| Crystal | Space group | Case | Method | Result |
|---|---|---|---|---|
| B3 aluminum antimonide | - | +0.5% equibiaxial strain in (001) | PBE+SOC | total energy per atom referenced to zero strain 0.360 meV per atom; mean in-plane stress σ_∥ (positive = tensile) 0.387 GPa |
| Ruddlesden-Popper Ba2SnO4 | I4/mmm | -0.8% uniaxial strain along [001] | PET-OMat-S (machine-learned potential) | total energy per atom referenced to zero strain 0.493 meV per atom; uniaxial normal stress (compression negative) -1.165 GPa |
| MgZn2O3 | I4/mmm | -2.25% uniaxial strain along [001], other dimensions held | rigid-ion Morse (force field) | total energy per atom referenced to zero strain 5.193 meV per atom; uniaxial normal stress (compression negative) -8.466 GPa |
| SnGeO4 | I-4m2 | -4.5% biaxial strain in the (100) plane, other dimensions held | rigid-ion Morse (force field) | total energy per atom referenced to zero strain 76.92 meV per atom; mean in-plane stress σ_∥ (positive = tensile) -26.31 GPa |
| antifluorite potassium telluride | - | +1% equibiaxial strain in (001) | DFT-r2SCAN | total energy per atom referenced to zero strain 0.671 meV per atom; mean in-plane stress σ_∥ (positive = tensile) 0.255 GPa |
| orthorhombic silicon disulfide | Ibam | +1.2% [100] uniaxial strain | MACE-MPA-0+D3(BJ) (machine-learned potential) | total energy per atom referenced to zero strain 0.088 meV per atom; uniaxial normal stress (compression negative) 0.093 GPa |
| antifluorite sodium selenide | - | +3% equibiaxial strain in (001) | PBE+D3(BJ) | total energy per atom referenced to zero strain 7.358 meV per atom; mean in-plane stress σ_∥ (positive = tensile) 1.488 GPa |
| rhombohedral Sb | R-3m | -0.5% uniaxial strain along [1-100] | PBE+D3(BJ) | total energy per atom referenced to zero strain 0.141 meV per atom; uniaxial normal stress (compression negative) -0.287 GPa |